First-principles data

* a-SiO<sub>2</sub> with an OH site density of 4.1 sites/nm², full inhibitor layer of pyrrole (bound by pyrrole + OH* → C4H4N* + H2O), 1.45 nm² cell, 2.8 molecules per nm²: r²SCAN+rVV10 (remark: one patch of a glass that a learned potential made; the full layer is unfavourable at 200 °C and 100 Pa; the slab has a lower form; this layer may not form) mean length of the N-Si bonds to the surface 1.72 Å, mean Bader charge of a molecule's largest adsorbed fragment -0.80 e, change in the cell's dipole moment from the uninhibited surface (positive if its positive end points outward) 0.01 e Å